Calculated properties

(001)-(2×1) surface of Si, clean away from the reaction site, reaction SiH2* → SiH* + H* (decomposition of an adsorbed fragment; the group's H moves to a surface Si atom that is bonded to its site) bridging neighbouring atoms of two dimers in one row (Si and Ge), 2.36 nm² slab cell by transition-state theory on r2SCAN+rVV10 (remark: this method missed its lab check on barriers; a state with two lone dangling bonds may have a lower, spin-polarized form) → log k (base 10, s⁻¹), 400 °C 6.1, log k (base 10, s⁻¹), 600 °C 7.8, log k (base 10, s⁻¹), 800 °C 8.8, log k (base 10, s⁻¹), 1000 °C 9.5
α-cristobalite SiO$_2$(101) at a hydroxyl coverage of 4.9 nm⁻² (one OH per silanol Si), reaction O-H* + TiI4 → O-TiI3* + HI (first ligand exchange), periodic cell with a 1.63 nm² cross section by transition-state theory on rev-vdW-DF2//r2SCAN+rVV10 (remark: r2SCAN+rVV10 missed its lab check on barriers) → log10(k$_f$/s⁻¹) at 300 °C starting from the adsorbed pre-reaction complex 7.6, log10(k$_f$/s⁻¹) at 400 °C starting from the adsorbed pre-reaction complex 8.3
otherwise H-terminated Si(110), reaction SnH4(g) → SnH3* + H* (dissociative adsorption) at two bonded surface atoms (bare Si and bare Si), 1.25 nm² slab cell by transition-state theory on HSE06-D3(BJ)//r2SCAN+rVV10 with a CCSD(T) cluster correction (remark: r2SCAN+rVV10 missed its lab check on barriers) → lg(k/s⁻¹), adsorbed state → TS, at 1000 °C 11.6
amorphous InGaZnO$_4$ surface bearing 6.9 OH groups per nm², reaction O-ZrCl3* + H2O → O-ZrCl2(OH)* + HCl (co-reactant's ligand exchange; following O-H* + ZrCl4 → O-ZrCl3* + HCl; the grafted Zr is bonded to one O and one OH of the surface), 1.16 nm² slab cell by transition-state theory on r2SCAN+rVV10 (remark: this method missed its lab check on barriers; a higher saddle may lie on the way; one patch of a glass that a learned potential made; other bonds change too; the products lie above the transition state; the reference surface relaxed to a lower form) → lg(k/s⁻¹), adsorbed state → TS, at 400 °C 5.7
2×1-reconstructed Ge(001), otherwise H-terminated, reaction Cl* + H* → HCl(g) (recombinative desorption; both atoms leave one Ge atom) with both atoms from the first of two neighbouring top atoms that aren't dimerised (GeH-Cl and SnH-H), 2.56 nm² slab cell by transition-state theory on HSE06-D3(BJ)//r2SCAN+rVV10 (remark: r2SCAN+rVV10 missed its lab check on barriers) → log k (base 10, s⁻¹), 300 °C -3.2, log k (base 10, s⁻¹), 400 °C -0.7, log k (base 10, s⁻¹), 500 °C 1.2
clean Ge(001)-2×1, reaction In (second layer) + Ge (top layer) → In (top layer) + Ge (second layer) (direct exchange between the top two layers; the two bonded atoms swap places directly, with no adatom or vacancy to help), 2.56 nm² cell by transition-state theory on rev-vdW-DF2//r2SCAN+rVV10 (remark: not checked against measurements) → log10(k/s⁻¹) from an intermediate at 300 °C 9.1, log10(k/s⁻¹) from an intermediate at 400 °C 9.7, log10(k/s⁻¹) from an intermediate at 500 °C 10.2
β-Si3N4(0001) with 6.0 NH2 and 6.0 NH per nm², reaction N-H* + SiH(NMe2)3 → N-SiH(NMe2)2* + HNMe2 (first ligand exchange), 1.50 nm² cell by transition-state theory on ωB97M-V//r2SCAN+rVV10 (remark: r2SCAN+rVV10 missed its lab check on barriers) → lg(k/s⁻¹), adsorbed state → TS, at 100 °C -7.7, lg(k/s⁻¹), adsorbed state → TS, at 200 °C -3.4, lg(k/s⁻¹), adsorbed state → TS, at 300 °C -0.7, lg(k/s⁻¹), adsorbed state → TS, at 400 °C 1.3
otherwise bare In$_{0.5}$Ga$_{0.5}$As(110), reaction CH3* + H* → CH4(g) (recombinative desorption) at two bonded surface atoms (Ga-CH3 and As-H), 1.46 nm² slab cell by transition-state theory on rev-vdW-DF2//r2SCAN+rVV10 (remark: r2SCAN+rVV10 missed its lab check on barriers; a higher saddle may lie on the way; one random arrangement of the alloy) → log k (base 10, s⁻¹), 400 °C 2.8, log k (base 10, s⁻¹), 550 °C 4.7, log k (base 10, s⁻¹), 700 °C 6.0
H-terminated 4H-SiC(11$\bar{2}$0), reaction SiH2(g) + H* → SiH3* (insertion in a surface bond) at a surface Si atom, 1.07 nm² slab cell by transition-state theory on rev-vdW-DF2//r2SCAN+rVV10 (remark: not checked against measurements) → lg(k/s⁻¹), adsorbed state → TS, at 1100 °C 12.5, lg(k/s⁻¹), adsorbed state → TS, at 1350 °C 12.5, lg(k/s⁻¹), adsorbed state → TS, at 1600 °C 12.5
otherwise clean GaN(10-10), strained by −3.0% in its plane, reaction H* + H* → H2(g) (recombinative desorption) at two bonded surface atoms (Ga-H and N-H), 1.24 nm² cell by transition-state theory on rev-vdW-DF2//r2SCAN+rVV10 (remark: r2SCAN+rVV10 missed its lab check on barriers) → log k (base 10, s⁻¹), 700 °C 1.1, log k (base 10, s⁻¹), 900 °C 3.3, log k (base 10, s⁻¹), 1100 °C 4.8
clean α-Al$_2$O$_3$(0001), ligand transfer O* + NbCl5 → O-NbCl4* + Cl*, which hands Cl to a top Al atom (originally bonded to 3 O), lateral cell area of 1.37 nm² by transition-state theory on ωB97M-V//r2SCAN+rVV10 (remark: not checked against measurements; a higher saddle may lie on the way) → log10 of the rate coefficient in s⁻¹ for crossing the activation barrier from the adsorbed state, 150 °C 11.6, log10 of the rate coefficient in s⁻¹ for crossing the activation barrier from the adsorbed state, 250 °C 11.9, log10 of the rate coefficient in s⁻¹ for crossing the activation barrier from the adsorbed state, 350 °C 12.0
otherwise clean GaAs(001)-c(4×4)α, reaction C2H5* → H* + C2H4(g) (β-hydride elimination; the group's β H atom goes to a surface Ga atom that is two bonds from its site) at the two atoms of one dimer (Ga-C2H5 and bare As), middle dimer of the dimer group, 1.28 nm² slab cell by transition-state theory on rev-vdW-DF2//r2SCAN+rVV10 (remark: not checked against measurements; a lower path may exist; the products lie above the transition state) → log k (base 10, s⁻¹), 400 °C 1.9, log k (base 10, s⁻¹), 550 °C 3.9, log k (base 10, s⁻¹), 700 °C 5.3